Simulation summary

* zirconium ruthenium indium boride Zr2Ru5InB2 (P4/mbm): r2SCAN electrons per atom (filled shells, In 5p) 2.2, band centre from the Fermi level (filled shells, In 5p) -3.08 eV, electrons per atom (filled shells, B 2p) 2.4, band centre from the Fermi level (filled shells, B 2p) -3.92 eV
* Au9Sn intermetallic (C2/m): r2SCAN mean Bader charge (Au) -0.10 e, mean Bader charge (Sn) 0.87 e
* Y2MgCu3Ga4 (P-4m2): r2SCAN mean Bader charge (Y) 1.69 e, mean Bader charge (Mg) 1.52 e, mean Bader charge (Cu) -0.75 e, mean Bader charge (Ga) -0.66 e
* lanthanum nickel aluminum silicide La2NiAl6Si4 (R-3m): r2SCAN absorption of a small sphere in water (400 to 700 nm) 11 μm²/μm³, absorption of a small sphere in water (700 to 1350 nm) 5.3 μm²/μm³
* Ca2Ir2Ga3 intermetallic (C2/m): r2SCAN mean Bader charge (Ca) 1.38 e, mean Bader charge (Ir) -1.56 e, mean Bader charge (Ga) 0.12 e
* Ti4Pd3Cu4 intermetallic (Immm): r2SCAN elastic constant (C44) 90.1 GPa, elastic constant (C55) 50.8 GPa, elastic constant (C66) 99.5 GPa
* zirconium tin carbide Zr4SnC3 (P63/mmc): r2SCAN formation energy -1.0 eV per atom
* Mg2Ag5In2 (Amm2): r2SCAN states at the Fermi level per eV per atom of its element (Ag 4d) 0.026, states at the Fermi level per eV per atom of its element (In 5s) 0.050, states at the Fermi level per eV per atom of its element (In 5p) 0.33